Simulation summary

gaseous SnH3(OiPr)⁺, doublet, cation of: trihydrido(isopropoxo)tin; ωB97X-D3(BJ); Hirshfeld charge on the Sn atom 0.65 e; Hirshfeld charge on each lone H on the central Sn -0.03 e; Hirshfeld charge on the isopropoxo ligand 0.44 e; Hirshfeld spin population on the Sn atom 0.01; Hirshfeld spin population on each lone H on the central Sn 0.01; Hirshfeld spin population on the isopropoxo ligand 0.97
gaseous SnHF2, name: difluorohydridotin; ωB97X-D3(BJ); Hirshfeld charge on the Sn atom 0.64 e; Hirshfeld charge on the H atom -0.04 e; Hirshfeld charge on each F atom -0.30 e; Hirshfeld spin population on the Sn atom 0.68; Hirshfeld spin population on the H atom 0.18; Hirshfeld spin population on each F atom 0.07
gaseous SnHF⁻, doublet, anion of: fluorohydridotin; ωB97X-D3(BJ); Hirshfeld charge on the Sn atom -0.36 e; Hirshfeld charge on the H atom -0.21 e; Hirshfeld charge on the F atom -0.43 e; Hirshfeld spin population on the Sn atom 0.93; Hirshfeld spin population on the H atom 0.03; Hirshfeld spin population on the F atom 0.04
gaseous Sn(NMe2)3⁺, singlet, cation of: tris(dimethylamido)tin; ωB97X-D3(BJ); Hirshfeld charge on the Sn atom 0.82 e; Hirshfeld charge on each dimethylamido ligand 0.06 e